Calculated properties

compound, space group, functional, result
orthorhombic CoTa, "Pnma, no. 62", r2SCAN, "number of 5d electrons per tantalum atom in filled states 4.1; tantalum 5d band centre (filled states only, Fermi level at zero) -2.77 eV; number of 3d electrons per cobalt atom in filled states 7.8; cobalt 3d band centre (filled states only, Fermi level at zero) -2.41 eV"
inverse Heusler Mn2CoSi, F-43m, r2SCAN, shear elastic modulus 117 GPa; Young modulus 284 GPa; Poisson ratio (ν) 0.22; theoretical density 7.30 g cm⁻³; bulk modulus of elasticity 168 GPa; elastic anisotropy (universal index) 0.19
monoclinic CdCl₈Pb₂Sr, "P2/m, no. 10", r2SCAN+rVV10 shifted to the HSE06 gap, n_∞ 1.89; high-frequency dielectric constant ε_∞ 3.59; index of refraction at 589 nm 1.95; double refraction at long wavelengths 0.038; 589 nm birefringence 0.041; Abbe number V_d 24
ScMgRh2Ga2, P-3m1, r2SCAN, R at λ = 450 nm 52 %; R at λ = 550 nm 54 %; R at λ = 633 nm 56 %; R at λ = 650 nm 56 %